O vacancy with added S near the amorphous HfO₂/amorphous SiO₂ interface, 1.2 Å from interface 1 on the amorphous HfO₂ side / HISS (remark: one site in one model; a metastable level in HSE06; includes a wider rearrangement of the stack; the same calculation in HSE06 missed its lab check) / ε(+3/+2) − E_VBM, a-HfO₂: 1.66 eV
interstitial O near the interface of amorphous HfO2 on amorphous Al2O3, 0.9 Å into the amorphous HfO2 from interface 1, bonded to 1 Hf + 1 O at charge +2, bonded to 2 Al + 1 Hf at charge -2 / TASK (remark: one site in one model; the glass itself may hold the carrier; includes a wider rearrangement of the stack; not converged with the cell's size; its depth differs with its charge; the same calculation in HSE06 missed its lab check) / ε(0/-2) − E_VBM, a-HfO₂: 0.67 eV